{"formula": "BiCu3Co4O12", "sg": "Im-3", "xc": "Boltzmann equation in r2SCAN+U+rVV10", "off-diagonal share of the phonon thermal conductivity at room temperature in an r2SCAN+U BTE calculation [%]": 6.00, "mean relative phonon linewidth at room temperature (BTE, r2SCAN+U) [%]": 1.80}
{"formula": "cubic Sr6Mg23", "sg": "Fm-3m, cubic", "xc": "r²SCAN", "formation energy per atom [eV/atom]": -0.08}
{"formula": "Gd3InO6", "sg": "R-3", "xc": "r²SCAN", "net spin moment [μB per atom]": 0.00}
{"formula": "orthorhombic BaSrTa2O7", "sg": "Immm, orthorhombic", "xc": "HSE06", "a-axis lattice thermal conductivity at room temperature (BTE, HSE06) [W/mK]": 5.65, "b-axis lattice thermal conductivity at room temperature (HSE06, phonon BTE) [W/mK]": 4.52, "c-axis lattice thermal conductivity at room temperature from the Boltzmann transport equation with HSE06 [W/mK]": 1.83, "Λ50 at room temperature (phonon BTE, HSE06) [nm]": 10.8, "direction-averaged LTC in the isotopically pure limit at room temperature (phonon BTE at the HSE06 level) [W/mK]": 4.01, "HSE06-BTE ratio of four-phonon to total scattering for heat-conducting modes at room temperature [%]": 8.1}
{"formula": "hexagonal LiTi3N2", "sg": "P6_3/mmc, hexagonal", "case": "(0001) facet", "xc": "r²SCAN", "surface energy γ [J/m2]": 1.07}
{"formula": "orthorhombic ZnGa2O4", "sg": "Imma, orthorhombic", "xc": "r2SCAN+U", "ρ [g/cm^3]": 6.22, "ΔE vs. competing phases [meV atom⁻¹]": 57, "experiment": "ZnGa2O4 (Fd-3m): density = 6.15 g/cm³"}
{"formula": "hexagonal Gd3CdAlS7", "sg": "P6_3, hexagonal", "xc": "r²SCAN", "remark": "the magnetic order is undecided", "maximum atomic magnetic moment μ_max [Bohr magnetons]": 6.98, "magnetization [T]": 0.00, "energy of the lowest non-ferromagnetic order relative to the ferromagnetic state [meV per magnetic atom]": -1}
{"formula": "hexagonal Ba3Rh(CN)3", "sg": "P6_3/m, hexagonal", "xc": "strained cells' stresses (r2SCAN)", "longitudinal modulus used as AMSET input [GPa]": 82}
{"formula": "titanite-type CaAlTaO5", "xc": "r²SCAN", "ρ [g/cm^3]": 5.41, "ΔE vs. competing phases [meV atom⁻¹]": 6, "cohesive energy [eV/atom]": 6.80}
{"formula": "cubic Co2HfAl", "sg": "Fm-3m, cubic", "xc": "r²SCAN", "ρ [g/cm^3]": 9.80, "ΔE vs. competing phases [meV atom⁻¹]": -79, "cohesive energy [eV/atom]": 5.41, "density of states at the Fermi level [per eV per atom]": 0.23}
{"formula": "Ca2MnWO6", "sg": "P21/c", "xc": "r2SCAN+U", "formation energy per atom [eV/atom]": -2.79}
{"formula": "K3Sr", "sg": "Pm-3m", "xc": "G0W0@r2SCAN", "hot-electron lifetime at 2 eV (G0W0) [fs]": 2.3, "inelastic mean free path (IMFP) of 2 eV electrons from G₀W₀ [nm]": 0.5, "inelastic mean free path (IMFP) of 5 eV electrons from G₀W₀ [nm]": 0.2, "G0W0 quasiparticle lifetime of holes 2 eV below the Fermi level [fs]": 1.3, "G0W0 hole inelastic mean free path at 2 eV [nm]": 0.6}